Computed values

Within WC, a sheet of WSSe (+4% uniaxial strain along a shortest lattice vector) is found to have a hole effective mass (harmonic mean over directions) of 2.032 mₑ.

Within LDA, Zr₃Si₃N₈ (R3) (ε_biax = -4.5% in the (0001) plane) is found to have a hole effective mass (harmonic mean over directions) of 1.844 mₑ.

the silver tantalum niobium oxide Ag₂TaNbO₆ (R3̄) was studied in PBEsol, where its hole effective mass (harmonic mean over directions) equals 1.708 mₑ.

Within PBEsol, the indium gallium aluminum phosphide InGa₂Al₃P₆ (Cm) is found to have a hole effective mass (harmonic mean over directions) of 0.276 mₑ.

Within r2SCAN, BaPbHf2O6 (P4/mmm) (+3.6% shear strain between [100] and [001]) (remark: doubtful) is found to have a hole effective mass (harmonic mean over directions) of 1.515 mₑ.

the indium gallium aluminum nitride InGa₃Al₂N₆ (P3m1) (ε_biax = +1% in the (112̄0) plane) was studied in PBEsol, where its hole effective mass (harmonic mean over directions) equals 0.661 mₑ, its total energy per atom referenced to zero strain equals 2.545 meV per atom and its half-trace of the in-plane stress tensor (compression negative) equals 3.595 GPa.

KBaZrNbO₆ (F4̄3m) was studied in PBEsol (remark: doubtful), where its hole effective mass (harmonic mean over directions) equals 1.382 mₑ.

Within PBEsol, the rubidium bismuth arsenide Rb₆BiAs (P4/mmm) (at 4.5 gigapascals) (remark: doubtful) is found to have a hole effective mass (harmonic mean over directions) of 0.798 mₑ.

Within optB88-vdW, CsRbClI (P4mm) (ε_biax = -1.2% in the (001) plane) (remark: doubtful) is found to have a hole effective mass (harmonic mean over directions) of 1.436 mₑ.

the barium lead tantalum oxide Ba₃PbTa₂O₉ (P3̄m1) was studied in PBEsol, where its hole effective mass (harmonic mean over directions) equals 0.534 mₑ.

Within PBEsol, Sc3In2N5 (R-3m) (-1.5% biaxial strain in the (0001) plane) is found to have a hole effective mass (harmonic mean over directions) of 0.400 mₑ, a total energy per atom referenced to zero strain of 7.904 meV per atom and a half-trace of the in-plane stress tensor (compression negative) of -7.141 GPa.

Within LDA, Na3CuO3 (P42/mnm) (+0.75% biaxial strain in the (110) plane) (remark: doubtful) is found to have a hole effective mass (harmonic mean over directions) of 6.649 mₑ.

Within PBEsol, the magnesium zinc oxide Mg₂ZnO₃ (I4/mmm) (ε_biax = +1.6% in the (001) plane) is found to have a hole effective mass (harmonic mean over directions) of 0.873 mₑ, a total energy per atom referenced to zero strain of 4.055 meV per atom and a half-trace of the in-plane stress tensor (compression negative) of 4.363 GPa.

Within PBEsol, Ruddlesden-Popper strontium orthostannate (I4/mmm) (ε_biax = -1.2% in the (100) plane) is found to have a hole effective mass (harmonic mean over directions) of 1.300 mₑ, a total energy per atom referenced to zero strain of 4.108 meV per atom and a half-trace of the in-plane stress tensor (compression negative) of -3.560 GPa.

SnO₂ (tin dioxide) (P3₂21) was studied in PBE (remark: doubtful), where its hole effective mass (harmonic mean over directions) equals 3.971 mₑ.

GeSi7C8 (P3m1) was studied in PBEsol, where its hole effective mass (harmonic mean over directions) equals 0.619 mₑ.

Within r²SCAN+D3(BJ), H₂O (water) (P4₂nm) (+3.6% strain applied along the [001] axis) is found to have a hole effective mass (harmonic mean over directions) of 2.308 mₑ, a total energy per atom referenced to zero strain of 0.233 meV per atom and an axial stress under uniaxial loading (tensile positive) of 0.812 GPa.

Ge₃SiO₈ (C2/m) was studied in PBE, where its hole effective mass (harmonic mean over directions) equals 1.285 mₑ.

Within PBEsol+U, the hafnium zirconium titanium sulfide HfZr₂TiS₈ (P4̄2m) (remark: doubtful) is found to have a hole effective mass (harmonic mean over directions) of 0.511 mₑ.

the indium gallium aluminum sulfide In₂GaAlS₆ (P6̄m2) was studied in RPBE+D3, where its hole effective mass (harmonic mean over directions) equals 0.914 mₑ.

HfZr4O10 (R-3m) was studied in PBE, where its hole effective mass (harmonic mean over directions) equals 0.716 mₑ.

Within PBEsol+D3, CuAu-ordered GaAlAs₂ (ε_biax = -0.5% in the (001) plane) is found to have a hole effective mass (harmonic mean over directions) of 0.130 mₑ.

Within MS2, Al₂PSb (P3m1) is found to have a hole effective mass (harmonic mean over directions) of 0.294 mₑ.

Mg₃S₂Se (P6̄m2) was studied in SCAN, where its hole effective mass (harmonic mean over directions) equals 0.543 mₑ.